Computed values

InGaZnO4 in a low-density amorphous state at 5.53 g/cm³, O atom (bonded to 3 Ga; 3.75 Å from the defect) at interstitial H (charge -1; as H on metal; nearest metals Zn at 1.7 Å, In at 1.9 Å, Ga at 3.1 Å, Ga at 3.4 Å and Zn at 3.4 Å)
functional: DFT-r2SCAN
remark: not checked against measurements; a learned potential made the glass; usually not the lowest form at this charge; without the cell's charged background, about 0.2 eV higher per unit of positive charge; with the core hole its sign may differ
initial-state O 1s binding-energy shift (relative to its element's mean in the defect-free film): 0.17 eV
initial-state O 1s binding-energy shift (relative to the same atom without the defect): -0.24 eV